With DFT-r2SCAN, we obtain for 18H-SiC (space group P3m1) a refractive index for light polarized perpendicular to the c axis of 2.557 and an index of refraction for c-polarized light of 2.603. In the lab, SiC (4H, P63mc) shows a refractive index of 2.712 (at 589 nm, along c, 300 K). In the lab, SiC (phase not stated) shows a refractive index of 2.68 (at 496 nm, in the basal plane).
Calculations on Ca$_2$SnS$_4$ (space group Pnma) (for T = 600 K) with r2SCAN+rVV10 yield a median mean free path of heat-carrying phonons of 28 nm, a median group velocity of heat-carrying phonons of 2.2 km/s and a κ-weighted median phonon relaxation time of 10 ps.
With r2SCAN+U and HSE06, we obtain for SrLaVO$_4$ (space group I4mm) (remark: signs depend on the cell's orientation) an e$_{15}$ component of the piezoelectric stress tensor of 0.52 C m⁻², an e$_{31}$ component of the piezoelectric stress tensor of 0.22 C m⁻² and an e$_{33}$ component of the piezoelectric stress tensor of -0.13 C m⁻².
With DFT-r2SCAN, we obtain for CeB$_2$C (space group R$\bar{3}$m) a square root of the c-axis mean-square displacement (MSD) of Ce at 298 K of 0.057 angstrom, an rms displacement of Ce perpendicular to c at 298 K of 0.061 angstrom, a square root of the c-axis mean-square displacement (MSD) of B at 298 K of 0.083 angstrom, an rms displacement of B perpendicular to c at 298 K of 0.061 angstrom, a square root of the c-axis mean-square displacement (MSD) of C at 298 K of 0.075 angstrom and an rms displacement of C perpendicular to c at 298 K of 0.065 angstrom.
Calculations on Bi$_2$Te$_2$Se (space group P2$_1$/m) with HSE06 + SOC yield an intrinsic charge-carrier density (n$_i$, 300 K) of 9.1e+17 cm^-3, an intrinsic charge-carrier density (n$_i$, 600 K) of 1.5e+19 cm^-3 and an intrinsic charge-carrier density (n$_i$, 900 K) of 5.6e+19 cm^-3.
Calculations on Ca$_3$ZnGe$_5$O$_{14}$ (space group P321) with DFT-r2SCAN yield a highest phonon frequency ω$_{max}$ of 872 cm-1, a highest LO phonon frequency at Γ of 870 cm-1, an average phonon frequency of 377 cm-1, a Debye temperature from the mean phonon frequency of 722 K, a width of the largest phonon bandgap of 100 cm-1 and a vibrational zero-point energy of 70.0 meV per atom.
With r2SCAN+U, we obtain for NiFe$_2$(PO$_4$)$_3$ (space group R$\bar{3}$c) (for T = 300 K) (remark: metallic, and in good metals electrons carry most of the heat; the lattice part leaves out scattering by electrons, so may be too high) a lattice thermal conductivity κ$_L$ of 2.3 W/(m·K), an isotopically pure lattice thermal conductivity of 2.3 W/(m·K), a lattice thermal conductivity at a crystallite size of 100 nm of 1.9 W/(m·K), a lattice heat diffusivity of 0.99 mm²/s, a heat capacity at constant volume (C$_v$) of 2.36 MJ/(m³ K) and a specific-heat-weighted anharmonic phonon linewidth in percent of frequency of 3.3.
With r2SCAN + SOC, we obtain for alpha-arsenic telluride (space group C2/m) (remark: The undoped crystal's own electrons and holes change the coefficient by 10 μV/K or more up to 10¹⁹ per cm³ at 600 K and up to 10²⁰ at 900 K, and the second set's often at heavier doping and lower temperature too. Those values, of which some even have their sign reversed, hang on the gap, and on giving electrons and holes the same relaxation time. r2SCAN usually makes a gap too narrow. HSE06 gives these bands a gap of 0.58 eV) an intrinsic conductivity per relaxation time σ/τ at room temperature along the least conductive axis of 0.00016 ×10¹⁸ per Ω m s, an intrinsic conductivity per relaxation time σ/τ at 600 K along the least conductive axis of 0.066 ×10¹⁸ per Ω m s and an intrinsic conductivity per relaxation time σ/τ at 900 K along the least conductive axis of 0.59 ×10¹⁸ per Ω m s.
With r2SCAN+rVV10, we obtain for As2Te2S (space group R-3m) a vibrational free energy F$_{vib}$ at T = 50 K of 21 meV per atom, a vibrational free energy F$_{vib}$ at T = 100 K of 15 meV per atom, a vibrational free energy F$_{vib}$ at T = 200 K of -12 meV per atom, a vibrational free energy F$_{vib}$ at T = 298 K of -50 meV per atom, a vibrational free energy F$_{vib}$ at T = 600 K of -212 meV per atom and a vibrational free energy F$_{vib}$ at T = 1000 K of -485 meV per atom.
With DFT-r2SCAN, we obtain for copper uranate (space group P2$_1$/c) (for T = 600 K) a lattice thermal conductivity κ$_L$ of 3.9 W/(m·K), an isotopically pure lattice thermal conductivity of 3.9 W/(m·K), a lattice thermal conductivity at a crystallite size of 100 nm of 3.1 W/(m·K), a lattice heat diffusivity of 1.3 mm²/s, a heat capacity at constant volume (C$_v$) of 2.97 MJ/(m³ K) and a specific-heat-weighted anharmonic phonon linewidth in percent of frequency of 4.1.
With r2SCAN + SOC, we obtain for n-type conduction in niobium(III) oxide (space group R$\bar{3}$) (remark: The undoped crystal's own electrons and holes change the coefficient by 10 μV/K or more up to 10¹⁹ per cm³ at 300 K, up to 10²¹ at 600 K and up to 10²¹ at 900 K, and the second set's often at heavier doping and lower temperature too. Those values, of which some even have their sign reversed, hang on the gap, and on giving electrons and holes the same relaxation time. r2SCAN usually makes a gap too narrow. HSE06 gives these bands a gap of 0.49 eV; The electrons are so heavy that they may hop rather than move in bands, which the calculation assumes) an absolute Seebeck coefficient S(T = 300 K) at doping level N = 1e+18 cm⁻³ of 217 μV K⁻¹, an absolute Seebeck coefficient S(T = 300 K) at doping level N = 1e+19 cm⁻³ of -374 μV K⁻¹, an absolute Seebeck coefficient S(T = 300 K) at doping level N = 1e+20 cm⁻³ of -375 μV K⁻¹ and an absolute Seebeck coefficient S(T = 300 K) at doping level N = 1e+21 cm⁻³ of -174 μV K⁻¹.
With DFT-r2SCAN, we obtain for sodium orthoantimonate (space group P2/c) a theoretical lowest direct bandgap of 3.07 eV and a theoretical E$_{gap}$ with SO coupling of 3.08 eV.
Calculations on LaPS (space group Pnma) with DFT-r2SCAN yield an electronic dielectric constant of 9.21, a phonon contribution to the static permittivity of 7.58, a refractive index of 3.03, a n$_{max}$ − n$_{min}$ of 0.221, a below-gap reflectance of 0.254 and an electronic polarisability of 12.3 Å³ per formula unit.
With r2SCAN+rVV10, we obtain for Rb$_2$SiAs$_2$ (space group Ibam) (for T = 300 K) a κ$_{lat}$ (a axis) of 0.99 W/(m·K), a κ$_L$ along b of 0.80 W/(m·K) and a LTC along the c-axis of 2.6 W/(m·K).
Calculations on NaPr2OsO6 (space group P21/c) (at 600 K) with DFT-r2SCAN yield a κ$_{lat}$ (a axis) of 2.0 W/(m·K), a κ$_L$ along b of 2.1 W/(m·K) and a LTC along the c-axis of 1.8 W/(m·K).
With HSE06 + SOC, we obtain for n-type conduction in Cu$_2$P$_7$ (space group C2/m) a (S²σ/τ)_max at room temperature of 6.6 ×10¹⁰ W/(m K² s), a (S²σ/τ)_max at T = 600 K of 18 ×10¹⁰ W/(m K² s) and a (S²σ/τ)_max at T = 900 K of 29 ×10¹⁰ W/(m K² s).